Sr3YGaN4 (P-1), no spin; DFT-r2SCAN; cell volume per atom: 17.5 Å³ per atom